LAK ΔSCF on r2SCAN geometries run on amorphous oxide with a metal composition of In:Ga:Zn = 1:3:6, Zn atom (with a share of the trapped electrons; neighbours O at 1.99, 2.05 and 2.11 Å; nearest metal Ga at 2.41 Å; 4.47 Å from the defect) at an O vacancy holding one H (charge -1; as H on metal; the missing O was bonded to 1 Ga and 3 Zn; nearest metals Ga at 1.8 Å, Zn at 2.0 Å, Zn at 2.0 Å, Zn at 2.6 Å and In at 3.3 Å) (remark: not checked against measurements; a learned potential made the glass; it may ionize in a larger cell; metals trap two of the electrons, and in HSE06 such forms are almost never as stable as charge +1; without the cell's charged background, about 0.2 eV higher per unit of positive charge) finished: core-level Zn 2p binding-energy shift (relative to its element's mean in the defect-free film) = -0.28 eV
HSE06 ΔSCF on r2SCAN geometries run on amorphous Ga-Zn oxide (Ga:Zn = 1:5), Zn atom (with a share of the trapped electrons; neighbours O at 1.95, 1.99 and 1.99 Å; nearest metal Zn at 2.38 Å; 2.07 Å from the defect) at an O vacancy (charge 0; the missing O was bonded to 5 Zn; nearest metals Zn at 1.9 Å, Zn at 2.0 Å, Zn at 2.1 Å, Zn at 2.4 Å and Zn at 2.6 Å) (remark: not checked against measurements; a learned potential made the glass) finished: core-level Zn 2p binding-energy shift (relative to its element's mean in the defect-free film) = -0.12 eV